DFT results

With r²SCAN0, we obtain for Mg₈TaO₃(SO₄)₇F (Cm) a net magnetic moment of 0.00 μB per atom.
Calculations on ordered NiGe₀.₅Si₁.₅ (P4̄m2) with DFT-r2SCAN yield a net magnetic moment of 0.00 μB per atom.
With r²SCAN+U, we obtain for Fe₂Mo₃O₁₂ (Pbcn) a net magnetic moment of 0.00 μB per atom.
Calculations on NiTiN₂ (I4̄2d) with DFT-r2SCAN yield a net magnetic moment of 0.50 μB per atom.
Calculations on Zn2NiRe2TeO14 (P-31c) with r²SCAN+rVV10 yield a net magnetic moment of 0.00 μB per atom.
Calculations on FeAl₃Si₂ (Pbcn) with DFT-r2SCAN yield a net magnetic moment of 0.00 μB per atom.
Calculations on CsBaCa₂SiAs (P4/nmm) with DFT-r2SCAN yield a net magnetic moment of 0.00 μB per atom.
With DFT-r2SCAN, we obtain for Ca2ThO3 (P63/mmc) a net magnetic moment of 0.00 μB per atom.
With DFT-r2SCAN, we obtain for WB₂ (P6̄m2) a net magnetic moment of 0.00 μB per atom.
Calculations on Mg3Ni2Sn (Fd-3m) with r²SCAN+rVV10 yield a net magnetic moment of 0.00 μB per atom.
Calculations on Pt₂CuB (Pnma) with DFT-r2SCAN yield a net magnetic moment of 0.00 μB per atom.
With DFT-PBEsol, we obtain for YRhAuSi (Cmcm) a net magnetic moment of 0.00 μB per atom.
Calculations on BaCuH (P6₃/mmc) with DFT-r2SCAN yield a net magnetic moment of 0.00 μB per atom.
Calculations on KBa₆CaBi₃Te₃ (R3) with r²SCAN+rVV10 yield a net magnetic moment of 0.00 μB per atom.
Calculations on In₈Ga₂₄BiP₃₁ (Cm) with r²SCANh yield a net magnetic moment of 0.00 μB per atom.
Calculations on AlVO₃ (R3̄) with DFT-r2SCAN (remark: the magnetic order is undecided) yield a net magnetic moment of 0.00 μB per atom.